Simulation summary

* VNi (space group P2<sub>1</sub>/m, monoclinic), [010] axis strained by +1.6%, remaining dimensions unchanged: MEAM (force field) (remark: without LO-TO splitting) highest optical phonon frequency at Γ 340 cm^-1